DFT results

Compound; Symmetry; Functional; G [GPa]; Young's modulus [GPa]; experiment
Os3Te8; R-3; r2SCAN+rVV10; 58; 141; -
Ni2Si3; #194; LDA; 73; 193; -
Pd5Te; C2/m; r2SCAN; 36; 99; -
PrRh2Zn4; P42/mnm; r2SCAN; 27; 75; -
ZrY2O5; #14; r2SCAN; 53; 142; -
ordered Cd0.25Zn0.75S; #121; r2SCAN; 29; 78; -
Co3Er2Si5; #15; r2SCAN; 94; 235; -
Ba3Au3Zn; C2/m; r2SCAN; 12; 33; -
MgCl6; #2; r2SCAN+rVV10; 7; 18; -
Y2Ge; #62; r2SCAN; 39; 98; -
rankinite (Ca3Si2O7); -; r2SCAN; 48; 123; -
Bi4In4Ba3; #12; r2SCAN+rVV10; 21; 53; -
KPN2; #122; r2SCAN+rVV10; 59; 157; -
Al4La3Si6; #164; r2SCAN; 43; 109; -
Sn5La12Se28; #1; r2SCAN+rVV10; 22; 59; -
ErCoGa; Pnma; r2SCAN+rVV10; 49; 124; -
ordered CdTe0.2Se0.8; #160; r2SCAN+rVV10; 14; 39; -
SnBa3N; #194; r2SCAN; 7; 20; -
Mo4AlMg3N8; #194; r2SCAN; 192; 466; -
Zr2Hf3N4; #12; PBEsol; 125; 317; -
V2InO5; #63; r2SCAN; 65; 173; -
α-MoB; -; PBEsol; 217; 535; Young's modulus 345 GPa (α, 298 K)
Pt3PdNi4; #99; r2SCAN; 93; 245; -
TaOs2; I41/amd; PBEsol; 150; 391; -
Ga2Mn4Tc3; #2; r2SCAN; 58; 153; -
Hf6InN3; #11; PBEsol; 78; 203; -
CdNi2Sr; #51; r2SCAN; 32; 80; -
Mg2CaAs2; #164; r2SCAN+rVV10; 42; 100; -
InHg2AgS4; #82; r2SCAN+rVV10; 13; 38; -
TcV8Zr3Ca4O32; #42; r2SCAN; 51; 136; -
CsAsBr4; P-1; r2SCAN+rVV10; 8; 20; -
kieserite-type CoSO4·H2O; -; r2SCAN+U; 29; 75; -